HSE06 ΔSCF on r²SCAN+rVV10 geometries gives a surface Hf atom (bonded to 6 O; 0.8 Å below the adsorbate-free surface's top heavy atom) beside intact adsorbed BF3 on clean m-HfO2(001) (coverage 0.95 × 10¹⁴ cm⁻²) (remark: its lab check passed, but had no case like this; the surface is metastable, as it has a lower form; partly dissociated, with a bond stretched by over 18%; at best metastable, as a reacted form is lower; a bond of the surface opens; less sure for a transition metal in a compound) a hafnium 4f7/2 core-electron binding energy shift (ΔCEBE) from the same level in the substrate of 0.08 eV.